DFT results

| Compound | Symmetry | Case | Functional | Remark | Result |
|---|---|---|---|---|---|
| β-silicon nitride | - | N vacancy, 6h N site, charge +1, no free-carrier scattering, 1e20 defects/cm³, averaged over directions | PBEsol (partly with r2SCAN force constants) + T-matrix and Boltzmann transport | the same calculation in r2SCAN missed its lab check on dopants that give free carriers; the defect's scattering is probably a little low; this method makes the pure crystal's conductivity far too high; a defect's relative effect may be much too large; a lower structure may have been missed; this charge state may not be the stable one | lattice thermal conductivity reduction at room temperature 57 % |
| alpha-alumina | R-3c | Mn substituting for Al, charge -1, 5 unpaired electrons, no free-carrier scattering, 1e20 defects/cm³, averaged over directions | HSE06 (partly with r2SCAN force constants) + T-matrix and Boltzmann transport | the same calculation in r2SCAN missed its lab check on dopants that give free carriers; the defect's scattering is probably a little low; leaves out scattering by the defect's spin or reorientation | lattice thermal conductivity reduction at room temperature 17 %; defect contribution to the thermal resistivity at room temperature 5.7 m K/kW |